formula	space group	system	functional	result
GeS2Sn	Pmn21, #31	-	GGA-PBE	reciprocal of the direction-averaged inverse hole effective mass 0.316 m₀
Al2AsP	R3m, #160	applied [0001]–[1-100] shear of +2.4%	MACE-MPA-0 (machine-learned potential)	strain energy 1.351 meV/atom; shearing stress 0.817 GPa